1. ScRuCuTe (space group F-43m): DFT-HSE06 computed energy gap 0.00 eV
2. GaBS2 (space group P63mc): r2SCAN+rVV10 magnetic moment per atom 0.00 Bohr magnetons per atom